First-principles data

Cs₂SbF₅ in Cmcm, #63 / HSE06 / calculated band gap 6.1 eV
Ca₄Ag₃AuP₄ (calcium silver gold phosphide) in Imm2, #44 / r2SCAN / formation energy -0.9 eV per atom